| formula | symmetry | system | method | remark | result |
|---|---|---|---|---|---|
| Gd2CO | R-3m | - | r2SCAN meta-GGA | - | calculated density 8.89 g/cm³; cohesive energy (E_coh) 6.43 eV per atom; DOS at the Fermi level 0.07 per eV per atom |
| Rb3LiBe2F8 | P-3m1 | gap: HSE06 | the Bethe-Salpeter equation (on r²SCAN's bands) | - | Bethe-Salpeter binding energy Eb of the first singlet exciton 1.966 eV; first bright exciton energy above S1 0.000 meV; first bright exciton's total oscillator strength 1.34 per nm³; lowest bright exciton oscillator strength for optimally polarised light 2.0 per nm³; singlet–triplet energy gap ΔEST 228.7 meV |
| LaUSb2S2 | P4/nmm | - | r2SCAN meta-GGA | the magnetic order is undecided | maximum on-site magnetic moment 2.54 μB; μ0M 0.21 T; magnitude of the spin polarization at the Fermi level 56 %; energy of the lowest non-ferromagnetic order relative to the ferromagnetic state 0.0 meV per magnetic atom |
| PbNi3O6 | C2/m | - | r²SCAN+rVV10 | - | net spin moment 0.00 μB/atom |
| Ba2Cu2ThO6 | I4/mmm | - | r2SCAN meta-GGA | - | net spin moment 0.00 μB/atom |
| Tl2CuCoCl6 | I4/m | - | r²SCAN+U+rVV10 | - | average volume per atom 23.0 Å3/atom |
| YbOBr | Pmmn | - | r²SCAN+D4 | - | ΔEf -2.83 eV per atom |
| ordered Mg0.5Zn0.5Te0.5Se0.5 | R3m | - | r²SCAN+rVV10 | - | average volume per atom 27.3 Å3/atom |